Simulation summary

| formula | system | method | remark | Re 4f core-level binding energy shift relative to substitutional Re on the W site in charge state +1 [eV] |
|---|---|---|---|---|
| 2H-WSe2 | Cl_{Se}-Re_{W} pair, 2H polytype, at the measured lattice, charge 0, atom: Re with 5 Se at 2.44 to 2.51 Å and 1 Cl at 3.15 Å, part of the defect | PBEsol ΔSCF on r2SCAN geometries | such values missed their lab check, which had only other elements; the frozen core may make Re's shifts too large | -1.30 |